Calculated properties

orthorhombic indium vanadate, at a pressure of 15 GPa by HSE06+BSE => ground-state direct-exciton binding energy 1.051 eV, E$_{X}$ (lowest bright state) 3.082 eV, n at 589 nm including e–h interaction 2.311
In3VO7 (R3m), +2% biaxial strain in the (0001) plane by HSE06+BSE => ground-state direct-exciton binding energy 1.371 eV, E$_{X}$ (lowest bright state) 3.413 eV, n at 589 nm including e–h interaction 2.044
Sr$_{3}$Ga$_{3}$Si$_{2}$SbO$_{14}$ (P321), cell parameters taken from Ba$_{3}$Ga$_{3}$Si$_{2}$SbO$_{14}$ by G0W0+BSE => ground-state direct-exciton binding energy 1.051 eV, E$_{X}$ (lowest bright state) 4.745 eV, reflectance at 589 nm 7.601 %, refractive index at 589 nm 1.761
SiAs$_{2}$O$_{7}$ (P6$_{3}$/m), cell parameters taken from SiP$_{2}$O$_{7}$ by HSE06+BSE => ground-state direct-exciton binding energy 0.910 eV, E$_{X}$ (lowest bright state) 5.073 eV, n at 589 nm including e–h interaction 1.824
La$_{2}$CrAlO$_{6}$ (P4/mmm) by HSE06+BSE (remark: not the ground state; doubtful) => ground-state direct-exciton binding energy 2.097 eV
ZnN$_{6}$ (C2), -3% equibiaxial strain in (001) by HSE06+BSE => ground-state direct-exciton binding energy 2.338 eV, n at 589 nm including e–h interaction 1.837
C$_{10}$H$_{10}$Cl$_{2}$CdN$_{6}$O$_{2}$ (P$\bar{1}$) by HSE06+BSE => ground-state direct-exciton binding energy 2.203 eV
KSeO$_{4}$ (P$\bar{1}$), uniaxial strain ∥ [100]: +1.5% by HSE06+BSE => ground-state direct-exciton binding energy 3.539 eV, E$_{X}$ (lowest bright state) 4.264 eV
AlAsO4 (C2221), -3% biaxial strain in the (001) plane by HSE06+BSE => ground-state direct-exciton binding energy 1.690 eV, n at 589 nm including e–h interaction 1.645; vs lab value: unstrained AlAsO4 (trigonal, P3121): refractive index 1.596 (at 589.6 nm)
HfTiGe$_{2}$O$_{8}$ (Imm2) by HSE06+BSE => ground-state direct-exciton binding energy 0.533 eV, n at 589 nm including e–h interaction 2.197
Cs3LuF6 (Fm-3m) by HSE06+BSE (remark: doubtful) => ground-state direct-exciton binding energy 2.286 eV, E$_{X}$ (lowest bright state) 5.556 eV, n at 589 nm including e–h interaction 1.506
PbH$_{3}$Cl (Cmc2$_{1}$) by HSE06+BSE => ground-state direct-exciton binding energy 0.558 eV, E$_{X}$ (lowest bright state) 4.487 eV, n at 589 nm including e–h interaction 2.047
NaLiGeTeO$_{6}$ (R3) by HSE06+BSE => ground-state direct-exciton binding energy 1.217 eV, E$_{X}$ (lowest bright state) 4.641 eV, strong-absorption onset (α = 10 μm⁻¹) 4.527 eV, reflectance at 589 nm 9.301 %, refractive index at 589 nm 1.878
RbScGaF$_{7}$ (Amm2), uniaxial strain ∥ [001]: -1.2% by HSE06+BSE => ground-state direct-exciton binding energy 1.527 eV, E$_{X}$ (lowest bright state) 6.101 eV, n at 589 nm including e–h interaction 1.596
BaZrGeO$_{5}$ (C2/c) by HSE06+BSE => ground-state direct-exciton binding energy 0.761 eV, reflectance at 589 nm 10.92 %, refractive index at 589 nm 1.987
Na$_{6}$H$_{2}$ClF$_{3}$ (Cm) by HSE06+BSE => ground-state direct-exciton binding energy 0.940 eV, E$_{X}$ (lowest bright state) 4.065 eV, n at 589 nm including e–h interaction 1.710
carbon diselenide (CSe$_{2}$) (P4$_{2}$/mnm), +2.25% [110]/[001] shear strain by HSE06+BSE => ground-state direct-exciton binding energy 2.228 eV
PbCdF4 (P4/mmm), at 15 GPa by HSE06+BSE => ground-state direct-exciton binding energy 0.539 eV, E$_{X}$ (lowest bright state) 4.790 eV, n at 589 nm including e–h interaction 1.905
C$_{2}$F$_{6}$Se (P2$_{1}$/m) by HSE06+BSE => ground-state direct-exciton binding energy 3.528 eV
silicon dioxide (SiO$_{2}$) (P1), uniaxial strain ∥ [100]: +1% by HSE06+BSE => ground-state direct-exciton binding energy 1.637 eV, n at 589 nm including e–h interaction 1.494; vs lab value: unstrained SiO2 (quartz, P3121): refractive index 1.553 (at 589.3 nm, 293 K); unstrained SiO2 (α-quartz, P3121): exciton binding energy 0.6 eV (single crystal, approximate, absorption edge minus first exciton peak)
ordered Sn$_{0.5}$Si$_{2.5}$N$_{4}$ (Pm) by G0W0+BSE => ground-state direct-exciton binding energy 0.590 eV, E$_{X}$ (lowest bright state) 4.662 eV, reflectance at 589 nm 13.37 %, refractive index at 589 nm 2.153
Ba3Pb2Nb4O15 (P3m1) by HSE06+BSE => ground-state direct-exciton binding energy 0.554 eV, E$_{X}$ (lowest bright state) 3.803 eV, n at 589 nm including e–h interaction 2.463
neon (Ne) (Im$\bar{3}$m), +3% equibiaxial strain in (001) by HSE06+BSE => ground-state direct-exciton binding energy 3.931 eV, E$_{X}$ (lowest bright state) 10.74 eV, n at 589 nm including e–h interaction 1.163; vs lab value: unstrained Ne (solid): exciton binding energy 4.22 eV (n=1 bulk exciton, J=3/2, gap minus n=1 energy)
γ-lead tetragermanate, uniaxial strain ∥ [100]: +2.4% by G0W0+BSE => ground-state direct-exciton binding energy 0.834 eV, E$_{X}$ (lowest bright state) 4.647 eV, n at 589 nm including e–h interaction 2.051; vs lab value: unstrained PbGe4O9 (otjisumeite): refractive index 1.943 (single crystal, at 589 nm, greatest principal value)